Crystal, Case, Theory, Remark, Transition level above valence band of Al0.25Ga0.75N (+1/0) [eV]
nitrogen on the oxygen site near the interface of SiO2 on polar-face Al0.25Ga0.75N, "2.2 Å into amorphous SiO2 from interface 1 (metal-polar Al0.25Ga0.75N(0001)/SiO2), site bonded to 2 Si", DFT-r2SCAN, one site in one model; the same calculation in HSE06 missed its lab check, 0.33